Compound	Symmetry	System	experimental value	Functional	Remark	Result
BiIn2LaO6	Imm2, #44	-	-	PBEsol	-	lowest q = 0 optical phonon frequency ν_opt (minus sign if imaginary) -88.30 cm-1; average high-frequency dielectric constant 5.736; orientationally averaged refractive index in the long-wavelength limit 2.395
BiCsNa2	Pmmn, #59	under an applied pressure of 1.5 GPa	-	HSE06	-	volume 32.1 Å³ per atom
Sc3Zr	Pmm2, #25	-	-	SOGGA	-	ΔE_f 0.00 eV per atom
Ga2Se2Te	I41md, #109	-3% biaxial strain parallel to (110)	-	PET-MAD-S 1.6 (machine-learned potential)	-	E(ε) − E(0) 8.219 meV per atom; mean biaxial stress (tension positive) -1.574 GPa
Be3Cd2STe4	R3m, #160	-	-	r²SCAN	-	reciprocal of the direction-averaged inverse hole effective mass 0.426 m₀
CaMg7O8	P3m1, #156	-	-	LDA	-	average high-frequency dielectric constant 3.076; orientationally averaged refractive index in the long-wavelength limit 1.754; birefringence Δn (n_e − n_o) 0.022
potassium tantalate	Pm-3m, #221	-	electronic permittivity = 4.592, refractive index = 2.24 (cubic perovskite, at 633 nm, 298 K)	PBEsol	-	average high-frequency dielectric constant 5.457; orientationally averaged refractive index in the long-wavelength limit 2.336; birefringence Δn (n_e − n_o) 0.000
AlGaS2Se2Sr	Ama2, #40	-	-	PBEsol	-	reciprocal of the direction-averaged inverse hole effective mass 0.739 m₀; Voigt–Reuss–Hill shear modulus 22.52 GPa; Young's modulus (Voigt–Reuss–Hill average) 56.10 GPa; maximum zone-centre vibrational frequency of the computational cell 441.5 cm-1; E_mix (ref. SrGa2S2Se2 and SrAl2S2Se2, both Cccm) 0.987 meV per atom; VRH Poisson's ratio 0.246
Si2SeS3	P21	-	-	r2SCAN+D3(BJ)	-	reciprocal of the direction-averaged inverse hole effective mass 1.978 m₀; maximum zone-centre vibrational frequency of the computational cell 598.5 cm-1; E_mix (ref. SiS2 and SiSe2, both P21/c) 5.071 meV per atom
Mg2O6TiZr	C2/m, #12	-	-	PBEsol	-	ΔE_f -2.98 eV per atom
NSc3	R-3c, #167	-	-	PBEsol	-	electron-phonon resistivity at 300 K 87.4 μΩ-cm
Ag4ScTa3	I4mm, #107	-	-	r2SCAN+SOC	-	DOS within ~0.2 eV of E_F 0.581 states/eV per atom
Cu4W	I4/mmm, #139	-	-	r²SCAN	-	volume 12.4 Å³ per atom
CGaHf2	R3m, #160	-	-	HSE06	-	DOS within ~0.2 eV of E_F 0.191 states/eV per atom; ⟨v_F⟩ 7.521 10⁵ m/s
GeN2PTi4	P-6m2, #187	-	-	PBEsol	-	C33 358.2 GPa; C44 161.2 GPa; VRH Poisson's ratio 0.245; isotropic aggregate V_P 7.992 km s⁻¹; transverse wave speed c_T in a polycrystalline solid 4.642 km s⁻¹; Θ_D (elastic) 666.5 K
NaCdIrH6	F-43m	at 2.5 GPa	-	r²SCAN	-	volume 9.0 Å³ per atom
Ag3Cu2V	P4/mmm, #123	-	-	PBEsol	not the ground state; doubtful	bulk resistivity × MFP, basal plane 8.418 10⁻¹⁶ Ω m²; c-axis resistivity–mean free path product 14.22 10⁻¹⁶ Ω m²; VRH Poisson's ratio 0.345; isotropic aggregate V_P 4.720 km s⁻¹; transverse wave speed c_T in a polycrystalline solid 2.297 km s⁻¹; Θ_D (elastic) 316.7 K
Ta3V	P2/m, #10	-	-	PBEsol	-	electron-phonon resistivity at 300 K 22.9 μΩ-cm
Al3AsGaPSb2	Amm2, #38	-	-	PBEsol	-	isotropic aggregate V_P 5.162 km s⁻¹; transverse wave speed c_T in a polycrystalline solid 2.912 km s⁻¹; Θ_D (elastic) 329.4 K
GaNb	Cmcm, #63	-	-	PBEsol	-	transverse wave speed c_T in a polycrystalline solid 3.108 km s⁻¹; Θ_D (elastic) 408.6 K
barium metavanadate	Pbam, #55	-	-	AM05	-	theoretical electronic band gap 1.87 eV
AuNbTi	P4/nmm, #129	-	-	PBEsol+SOC	-	theoretical electronic band gap 0.00 eV
GaIn4P2Sb3	R3m, #160	-	-	PET-OMat-S (machine-learned potential)	-	lowest q = 0 optical phonon frequency ν_opt (minus sign if imaginary) 26.09 cm-1
Fe2Ga2S5	P-3m1, #164	-	-	r2SCAN+SOC	not the ground state	maximum site-projected spin moment 3.546 Bohr magnetons; maximum magnitude of the site-projected orbital moment 0.021 Bohr magnetons
B4PAsSb2	Pmm2	-	-	LDA	-	ΔE_f 0.16 eV per atom
Tl2PbCl6	P-3m1	-	-	HSE06	without LO-TO splitting	highest phonon wavenumber at q = 0 (without LO–TO splitting) 280 cm-1
AgAl6MgZn4	C2/m, #12	-	-	HSE06	-	ΔE_f 0.03 eV per atom
Hf2BSe	R3m	-	-	PBEsol	-	theoretical electronic band gap 0.00 eV
CoPbTi2	F-43m, #216	lattice parameters set to Ti2CoAl values	-	PBEsol+DMFT	-	long-time d-shell moment in the paramagnet (maximum over sites) 1.189 Bohr magnetons; largest instantaneous d-electron local moment 1.963 Bohr magnetons
Au4BiCd2Sb2Sn3	I-42m, #121	-	-	PBEsol	-	bulk modulus 79 GPa
Br2NbTe2	P-1, #2	lattice parameters set to NbSe2Br2 values	-	r2SCAN+D3(BJ)	-	lowest q = 0 optical phonon frequency ν_opt (minus sign if imaginary) 69.26 cm-1
AuK2P	Cmcm, #63	-	-	PBE0	-	theoretical direct gap E_g,dir 1.939 eV